DFT results

Within ωB97M-V//r2SCAN+rVV10, SiH3(NMe2) adsorbed on hydroxylated monoclinic ZrO2(-111), with 4.5 bridging OH per nm² (coverage 0.75 per nm², intact) (remark: not checked against measurements; a bond of the surface opens) is found to have an adsorption energy (negative if bound) of -1.93 eV.
Within r2SCAN+rVV10//rev-vdW-DF2, AlH2(Me-amd) adsorbed on Ir(111) (Me-amd: N,N'-dimethylacetamidinate) (remark: the same calculation in rev-vdW-DF2 missed its lab check; a bond is so stretched that an adsorbate may be little more than its pieces) is found to have an adsorption energy (negative if bound) of -4.81 eV and a formation energy (against Al(s), CH4(g), NH3(g) and H2(g)) of -0.05 eV.
HBr on Ge(100)-(2×1) where every dimer carries one OH on one atom and one H on the other, the OH always on the same side of the row (coverage 0.78 × 10¹⁴ cm⁻², molecular state) was studied in rev-vdW-DF2//r2SCAN+rVV10 (remark: not checked against measurements; at best metastable, as a reacted form is lower in r2SCAN+rVV10), where its adsorption energy (negative if bound) equals -0.29 eV.
Within RPA+rSE@PBEsol//r2SCAN+rVV10, RuCp2 adsorbed on amorphous HfO2 with 6.7 F per nm² (coverage 0.84 × 10¹⁴ cm⁻², molecular state) (remark: not checked against measurements; one small patch, and a learned potential made the glass; the surface is metastable, as it has a lower form) is found to have an adsorption energy (negative if bound) of -1.07 eV.